Simulation summary

DD-PBE0 gives F on O's site in amorphous In-Ga-Zn oxide (In:Ga:Zn = 2:1:1) (at an O site originally bonded to Ga at 1.86 Å, Ga at 1.88 Å, Zn at 2.10 Å, In at 2.14 Å, Fermi level at the conduction band minimum, against ½F2 and ½O2) (remark: a learned potential made the glass; not checked against measurements; one site in one model; includes a lasting rearrangement of the glass) a defect formation energy, q = +1 of 0.08 eV.
rev-vdW-DF2 predicts that the Ru(C6H6) adsorbate on the aluminum-terminated (100) face of RuAl already covered by 9.3 additional aluminum atoms per square nanometer (periodic surface cell of 1.07 square nanometres) (remark: this method missed its lab check on clean surfaces) has a formation energy, ΔE_form, using solid Ru, CH4 gas and H2 gas as references of 4.73 eV and a change in adsorption energy relative to the clean surface (positive = weaker binding) of -0.87 eV.
DD-PBE0 gives an O vacancy in amorphous In-Ga-Sn-Zn oxide (In:Ga:Sn:Zn = 2:1:1:2) (site-averaged, EF at the CBM, relative to ½O2) (remark: a learned potential made the glass; not checked against measurements; some of its traps are shallow in r2SCAN, and may ionise in a larger cell) a defect formation energy, q = 0 of 3.51 eV.
HSE06 gives the F_O defect in a-In-Zn-O (In/Zn = 1/1) (O site with Zn–O = 1.97 Å and In–O = 2.17, 2.17, 2.22 Å before defect formation, EF = E_CBM, chemical potentials from ½F2 and ½O2) (remark: a learned potential made the glass; not checked against measurements; one site in one model) a defect formation energy, q = +1 of -1.99 eV.
optB88-vdW//rev-vdW-DF2 predicts that CH3C(CH2)N on the (001) face of Al/Cu-terminated η2-CuAl in the b < c < a setting (remark: the same calculation in rev-vdW-DF2 missed its lab check) has a ΔE_form with CH4, NH3 and H2 gases as the energy reference of 1.53 eV.
HISS gives an O vacancy holding one H in amorphous In-Ga-Sn oxide (In:Ga:Sn = 1:1:1) (mean over sites, Fermi level at the conduction band minimum, against ½O2 and ½H2) (remark: a learned potential made the glass; not checked against measurements; some of its traps are shallow in r2SCAN, and may ionise in a larger cell; at some sites another trap is over 1 eV lower) a defect formation energy, q = -1 of 4.86 eV.
HSE06 predicts that interstitial O near the a-Al2O3/a-InGa3Zn2O8 interface (6.9 Å from interface 2 in a-InGa3Zn2O8, bonded to 2 O for q = +2 and to 1 Ga + 2 In for q = -2, EF at the VBM of a-InGa3Zn2O8, relative to O2 molecules) (remark: one site in one model; includes a wider rearrangement of the stack; the defect moves or rebonds away from this site; its depth differs with its charge; not checked against measurements) has a formation energy (q = -2) of 4.56 eV.
r²SCAN+rVV10//rev-vdW-DF2 gives Cp adsorbed on Co/Si-terminated CoSi(100) precovered with 15.4 Si per nm² (1.17 nm² cell) (remark: the same calculation in rev-vdW-DF2 missed its lab check on clean surfaces; the slab's lower magnetic state isn't used) a ΔE_form (ref. CH4(g) and H2(g)) of 5.07 eV and a change in adsorption energy relative to the clean surface (positive = weaker binding) of -0.35 eV.
r²SCAN+rVV10//rev-vdW-DF2 gives CCH2NH2 adsorbed on Co/Si-terminated CoSi2(110) (remark: the same calculation in rev-vdW-DF2 missed its lab check) a ΔE_form with CH4, NH3 and H2 gases as the energy reference of 2.09 eV.
HSE06 predicts that near-interface V_O, SiO2 on the polar faces of Al0.25Ga0.75N (5.6 Å into the amorphous SiO2 from interface 1, the metal face, (0001), of Al0.25Ga0.75N against SiO2, at a site bonded to 2 Si, Fermi level at the VBM of Al0.25Ga0.75N, against O2 molecules) (remark: one site in one model; not checked against measurements) has a formation energy (q = 0) of 6.31 eV.
HISS predicts that a Ga vacancy near the interface of Al2SiO5 on GaN(0001) (6.1 Å into the GaN from interface 1, the Ga face, (0001), of GaN against Al2SiO5, at a site bonded to 4 N, Fermi level at the VBM of GaN, against α-Ga) (remark: one site in one model; the defect moves or rebonds away from this site; a hybrid's energy for a metal is a doubtful reference; not checked against measurements) has a formation energy (q = +2) of 6.02 eV.
optB88-vdW//rev-vdW-DF2 predicts that the SiCl3 adsorbate on the silicon-terminated (10-12) face of NbSi2 already covered by 3.9 additional silicon atoms per square nanometer (periodic surface cell of 1.53 square nanometres) (remark: the same calculation in rev-vdW-DF2 missed its lab check on clean surfaces; the surface itself rearranges; the search may have missed a lower arrangement of the layer) has a ΔE_form with HCl, SiH4 and H2 gases as the energy reference of -3.61 eV and a change in adsorption energy relative to the clean surface (positive = weaker binding) of -0.24 eV.
optB88-vdW//rev-vdW-DF2 predicts that SiH2I adsorbed on Ru/Si-terminated CsCl-type RuSi(110) precovered with 3.1 PF3 per nm² (periodic surface cell of 0.97 square nanometres) (remark: the same calculation in rev-vdW-DF2 missed its lab check on clean surfaces) has a ΔE_form with SiH4, HI and H2 gases as the energy reference of -2.10 eV and a change in adsorption energy relative to the clean surface (positive = weaker binding) of 0.16 eV.
RPBE//rev-vdW-DF2 predicts that CH2 adsorbed on Ru(0001) precovered with 1.9 (MeCp) per nm² (1.59 nm² cell) (remark: the same calculation in rev-vdW-DF2 missed its lab check on clean surfaces) has a ΔE_form (ref. CH4(g) and H2(g)) of 1.07 eV.
r²SCAN+rVV10//rev-vdW-DF2 gives Zr(CH3O)(MeCp)2 adsorbed on Si-terminated ZrSi2(021) (axes c < a < b) (remark: the same calculation in rev-vdW-DF2 missed its lab check) a ΔE_form (ref. Zr(s), CH4(g), H2O(g), H2(g)) of 10.31 eV.
HSE06 gives an interstitial O2 molecule in amorphous In-Ga-Zn oxide (In:Ga:Zn = 2:1:2) (mean over sites beside voids, Fermi level at the conduction band minimum, against O2 gas) (remark: a learned potential made the glass; not checked against measurements, and a related check on crystals missed; without dispersion) a defect formation energy, q = -2 of 0.24 eV.
optB88-vdW//rev-vdW-DF2 gives Al(CH3)2 adsorbed on Al-terminated θ-CuAl2(001) precovered with 1.1 iPr-amd per nm² (1.83 nm² cell, iPr-amd: N,N'-diisopropylacetamidinate) (remark: the same calculation in rev-vdW-DF2 missed its lab check on clean surfaces) a formation energy, ΔE_form, using solid Al, CH4 gas and H2 gas as references of 0.59 eV.
HISS gives gallium vacancy in the vicinity of the interface between a pseudomorphic Al0.5Ga0.5N layer and GaN(0001) (4.2 Å into the GaN from interface 2, the N face, (000-1), of GaN against Al0.5Ga0.5N, at a site bonded to 4 N, Fermi level at the VBM of GaN, against α-Ga) (remark: one site in one model; a hybrid's energy for a metal is a doubtful reference; not checked against measurements) a formation energy (q = 0) of 7.96 eV, a formation energy (q = -1) of 9.77 eV, a formation energy (q = -2) of 12.04 eV and a formation energy (q = -3) of 14.74 eV.
HSE06 gives V_Si near the SiO2/4H-SiC(11-20) interface (2.3 Å into the 4H-SiC from interface 1, at a site bonded to 4 C, Fermi level at the VBM of 4H-SiC, against Si) (remark: one site in one model; the defect moves or rebonds away from this site; a broken-symmetry spin state; not checked against measurements) a formation energy (q = 0) of 6.67 eV.
HSE06 predicts that interstitial F near the a-HfO2/a-InGaZn4O7 interface (4.6 Å into the amorphous HfO2 from interface 1, bonded to 2 Hf at charge +1, bonded to 3 Hf at charge -1, Fermi level at the VBM of amorphous InGaZn4O7, against F2 molecules) (remark: one site in one model; includes a wider rearrangement of the stack; not checked against measurements) has a formation energy (q = 0) of -1.36 eV.
HSE06 gives interstitial O near the a-Al2O3/a-In3GaZn2O8 interface (in a-Al2O3 1.5 Å from interface 2, bound to 2 O at charge +2, to 2 Al + 1 Ga at charge -2, Fermi energy at the a-In3GaZn2O8 valence-band edge, against the isolated O2 molecule) (remark: one site in one model; its depth differs with its charge; not checked against measurements) a formation energy (q = +1) of 0.12 eV.
optB88-vdW//rev-vdW-DF2 predicts that SiH3 on Ni/Si-terminated NiSi(111) with 8.6 preadsorbed CO per nm² (periodic surface cell of 1.16 square nanometres) (remark: the same calculation in rev-vdW-DF2 missed its lab check on clean surfaces; the surface itself rearranges; the layer rearranges into a higher form than its reference, and a lower one may exist) has a ΔE_form (ref. SiH4(g) and H2(g)) of -0.43 eV and a change in adsorption energy relative to the clean surface (positive = weaker binding) of 0.46 eV.
rev-vdW-DF2 gives Co(CO)2 on Al/Co-terminated CoAl(110) at an initial Al adatom coverage of 13.2 × 10¹⁴ cm⁻² (periodic surface cell of 0.91 square nanometres) (remark: this method missed its lab check on clean surfaces) a ΔE_form (ref. Co(s), CH4(g), H2O(g), H2(g)) of 1.52 eV.
HISS predicts that silicon interstitial close to the SiO2/Si3N4 interface (2.4 Å into the amorphous Si3N4 from interface 1, bonded to 2 N + 1 O + 1 Si at charge +2, bonded to 2 N + 1 Si at charge -2, Fermi level at the VBM of amorphous Si3N4, against Si) (remark: one site in one model; includes a wider rearrangement of the stack; the defect moves or rebonds away from this site; its depth differs with its charge; not checked against measurements) has a formation energy (q = -1) of 5.68 eV and a formation energy (q = -2) of 9.61 eV.
r2SCAN predicts that interstitial O near the interface of SiO2 on Si0.75Ge0.25(001) strained to Si (1.7 Å into the Si0.75Ge0.25 from interface 1, bonded to 3 Si at charge +2, bonded to 2 Si at charge 0, Fermi level at the VBM of Si0.75Ge0.25, against O2 molecules) (remark: one site in one model; not checked against measurements) has a formation energy (q = +2) of -2.79 eV and a formation energy (q = 0) of -4.46 eV.
rev-vdW-DF2 predicts that CH3C adsorbed on the Ir(100) surface (remark: this method missed its lab check) has a ΔE_form (ref. CH4(g) and H2(g)) of 0.60 eV.
r²SCAN+rVV10 gives a near-interface hydrogen interstitial in a-Al2O3/ML-WSe2 (0.4 Å into the monolayer WSe2 from interface 2, bonded to 1 O at charge +1, bonded to 2 Al at charge -1, Fermi level at the VBM of monolayer WSe2, against H2 molecules) (remark: one site in one model; not checked against measurements) a formation energy (q = 0) of 1.89 eV.
HISS predicts that an As vacancy in the interfacial region of pseudomorphic In0.5Al0.5As on In0.5Ga0.5As(001) (6.6 Å into the In0.5Ga0.5As from interface 1, at a site bonded to 2 Ga + 2 In, Fermi level at the VBM of In0.5Ga0.5As, against grey As) (remark: one site in one model; the defect moves or rebonds away from this site; not converged with the cell's size; not checked against measurements) has a formation energy (q = -3) of 6.81 eV.
r2SCAN predicts that interstitial O near the interface of HfO2/SiO2 on Si(110) (0.4 Å into the Si from interface 1, the upper (110) face of Si against SiO2, bonded to 2 Si at charge 0, bonded to 2 Si at charge -2, Fermi level at the VBM of Si, against O2 molecules) (remark: one site in one model; not checked against measurements) has a formation energy (q = 0) of -3.83 eV.
RPBE//rev-vdW-DF2 gives RhCl2 adsorbed on Al/Rh-terminated RhAl(110) precovered with 6.9 Al(CH3) per nm² (1.01 nm² cell) (remark: the same calculation in rev-vdW-DF2 missed its lab check on clean surfaces; an adsorbed state may be short-lived; only a state on top of the layer, and a chemisorbed one may have been missed) a formation energy, ΔE_form, using solid Rh, HCl gas and H2 gas as references of 2.54 eV.
RPBE//rev-vdW-DF2 gives CH3CH2CH2C adsorbed on Rh(100) (remark: the same calculation in rev-vdW-DF2 missed its lab check) a ΔE_form (ref. CH4(g) and H2(g)) of 3.23 eV.
HSE06 predicts that H_i near the interfaces of the Hf0.5Zr0.5O2/SiO2/Si(001) stack (0.7 Å into the amorphous SiO2 from interface 2, the first interface of SiO2 with Hf0.5Zr0.5O2, bonded to 1 O at charge +1, bonded to 1 Hf + 1 Zr at charge -1, Fermi level at the VBM of Si, against H2 molecules) (remark: one site in one model; the H stays a proton, with its electrons on the stack's own atoms; not checked against measurements) has a formation energy (q = 0) of 1.32 eV.